- LaInZnSn (Pmmm): LDA (remark: doubtful) ⟨vF⟩ 6.050 10⁵ m/s
- MoNiGe2 (P4mm), in the unit cell of MoNiCu2: HSE06 ⟨vF⟩ 4.963 10⁵ m/s
- TiTaNbRh (F-43m), in the unit cell of TiTaMoRh: HSEsol (remark: doubtful) ⟨vF⟩ 3.431 10⁵ m/s
- NbVPd2 (P4/mmm): optB88-vdW (remark: doubtful) ⟨vF⟩ 3.819 10⁵ m/s
- Ca2AgIn (P4/mmm): TPSS (remark: doubtful) ⟨vF⟩ 4.952 10⁵ m/s
- SrZn2In (F-43m), on the lattice of SrMg2In: r2SCAN (remark: doubtful) ⟨vF⟩ 8.507 10⁵ m/s
- BaAlZn2 (Fm-3m): r2SCAN ⟨vF⟩ 9.368 10⁵ m/s, free-carrier plasma energy averaged over all directions 6.086 eV, ρ × λ (directional average) 12.22 10⁻¹⁶ Ω m²
- ZrNb2Al (P4/mmm): PBEsol (remark: doubtful) ⟨vF⟩ 3.408 10⁵ m/s
- W2IrPt (Cmmm): LDA (remark: doubtful) ⟨vF⟩ 4.772 10⁵ m/s
- L12 Pd3Ag, -2.25% (001) biaxial strain, out-of-plane dimension fixed: MN12-SX (remark: doubtful) ⟨vF⟩ 6.344 10⁵ m/s
- lanthanum aluminum germanide (P-6m2): AM05+SOC (remark: doubtful) ⟨vF⟩ 3.316 10⁵ m/s
- ordered Ta0.5Nb0.5Mo (Fm-3m): PBEsol ⟨vF⟩ 7.654 10⁵ m/s, Voigt–Reuss–Hill shear modulus 87.54 GPa, isotropic Young's modulus in the Voigt–Reuss–Hill (VRH) scheme 234.3 GPa, free-carrier plasma energy averaged over all directions 8.258 eV, ρ × λ (directional average) 6.490 10⁻¹⁶ Ω m², energy per atom referenced to the P4/mmm structure 1.61 meV per atom
- Sr2GaAl (R3m): r2SCAN-L (remark: doubtful) ⟨vF⟩ 3.000 10⁵ m/s
- Nb2MoZn (P4/mmm), -2.25% uniaxial deformation along [110]: HSE06 (remark: doubtful) ⟨vF⟩ 5.239 10⁵ m/s
- ScNb2Mg (P4/mmm): r2SCAN ⟨vF⟩ 2.837 10⁵ m/s, free-carrier plasma energy averaged over all directions 4.261 eV, Drude ħω_p (ab-plane component) 4.375 eV, unscreened plasma frequency along c 4.023 eV, ρ × λ (directional average) 11.27 10⁻¹⁶ Ω m², basal-plane ρλ 10.44 10⁻¹⁶ Ω m²
- L12 PtPd3: r2SCAN (remark: doubtful) ⟨vF⟩ 2.624 10⁵ m/s
- Sc3Zr (Pm-3m): HSE06 (remark: doubtful) ⟨vF⟩ 2.127 10⁵ m/s
- Rh (P63/mmc), -2% biaxial strain in the (0001) plane: r2SCAN (remark: doubtful) ⟨vF⟩ 4.544 10⁵ m/s
- Pt2AuAl (P4/mmm), in the unit cell of Pt2CuAl: r2SCAN+rVV10 (remark: doubtful) ⟨vF⟩ 3.940 10⁵ m/s
- LiAgCu (Imm2): SOGGA (remark: doubtful) ⟨vF⟩ 9.164 10⁵ m/s
- HfTaAl2 (P4/mmm): r2SCAN (remark: doubtful) ⟨vF⟩ 5.617 10⁵ m/s
- In (R-3m): BEEF-vdW (remark: doubtful) ⟨vF⟩ 11.26 10⁵ m/s
- ScPdIn2 (P4/mmm): PBEsol ⟨vF⟩ 4.005 10⁵ m/s, Voigt–Reuss–Hill shear modulus 37.02 GPa, isotropic Young's modulus in the Voigt–Reuss–Hill (VRH) scheme 98.39 GPa, elastic modulus C11 123.5 GPa, elastic modulus C12 75.39 GPa, elastic modulus C13 86.70 GPa
- La2PdCu (Fm-3m): r2SCAN+SOC (remark: doubtful) ⟨vF⟩ 3.839 10⁵ m/s